Calculated properties

* AsC₄PSe₂Sn₈ in #44: DFT-r2SCAN formation energy from the elements 0.62 eV per atom
* Nb₂Te in #129, 2D form, 1 monolayer: r2SCAN+D3(BJ) formation energy from the elements -0.26 eV per atom
* Fe₂Ni₃Pt₄ in #12: DFT-r2SCAN formation energy from the elements -0.24 eV per atom
* LaMgRhSi₂ in #119: DFT (LDA) (remark: doubtful: it includes the strain energy of another functional's geometry) formation energy from the elements -0.76 eV per atom